First-principles data

1. Ca$_{6}$MgIn intermetallic (I4/mmm, no. 139): r2SCAN number of electrons in occupied 5s states per In atom 1.7, E$_{F}$-referenced center of mass of the occupied In 5s partial DOS -5.16 eV, number of electrons in occupied 5p states per In atom 3.8, E$_{F}$-referenced center of mass of the occupied In 5p partial DOS -1.26 eV
2. RhPtGa$_{4}$ intermetallic (I4$_{1}$/amd, no. 141): r2SCAN number of electrons in occupied 4d states per Rh atom 8.4, E$_{F}$-referenced center of mass of the occupied Rh 4d partial DOS -2.82 eV, number of electrons in occupied 5d states per Pt atom 9.0, E$_{F}$-referenced center of mass of the occupied Pt 5d partial DOS -4.01 eV, number of electrons in occupied 4s states per Ga atom 1.1, E$_{F}$-referenced center of mass of the occupied Ga 4s partial DOS -6.86 eV
3. strontium lutetium chromium oxide Sr$_{2}$LuCrO$_{6}$ (C2/m, no. 12): r2SCAN+U number of electrons in occupied 5d states per Lu atom 1.4, Lu 5d-band center vs. VBM (occupied states) -3.03 eV, number of electrons in occupied 4f states per Lu atom 14, Lu 4f-band center vs. VBM (occupied states) -1.99 eV, number of electrons in occupied 3d states per Cr atom 3.8, Cr 3d-band center vs. VBM (occupied states) -3.92 eV
4. C18H26Lu2N2O20 (P-1): r2SCAN+rVV10 number of electrons in occupied 2p states per N atom 3.6, N 2p-band center vs. VBM (occupied states) -3.52 eV, number of electrons in occupied 1s states per H atom 0.5, H 1s-band center vs. VBM (occupied states) -5.72 eV, number of electrons in occupied 5d states per Lu atom 1.1, Lu 5d-band center vs. VBM (occupied states) -3.40 eV
5. strontium nickel zinc germanide Sr$_{2}$Ni$_{3}$ZnGe$_{4}$ (P$\bar{4}$m2, no. 115): r2SCAN number of electrons in occupied 4p states per Ge atom 3.4, E$_{F}$-referenced center of mass of the occupied Ge 4p partial DOS -2.86 eV
6. lithium gadolinium yttrium fluoride Li$_{2}$GdYF$_{8}$ (I$\bar{4}$, no. 82): r2SCAN number of electrons in occupied 5d states per Gd atom 0.9, Gd 5d-band center vs. VBM (occupied states) -2.34 eV, number of electrons in occupied 4f states per Gd atom 7.0, Gd 4f-band center vs. VBM (occupied states) -0.50 eV, number of electrons in occupied 4d states per Y atom 0.9, Y 4d-band center vs. VBM (occupied states) -2.34 eV
7. Sr3Co4Si4 (I-43m): r2SCAN number of electrons in occupied 3d states per Co atom 8.0, E$_{F}$-referenced center of mass of the occupied Co 3d partial DOS -1.76 eV, number of electrons in occupied 3p states per Si atom 3.4, E$_{F}$-referenced center of mass of the occupied Si 3p partial DOS -2.63 eV
8. ordered HgTe$_{0.75}$S$_{0.25}$ (P$\bar{4}$m2, no. 115): r2SCAN+rVV10 number of electrons in occupied 3p states per S atom 5.0, E$_{F}$-referenced center of mass of the occupied S 3p partial DOS -3.00 eV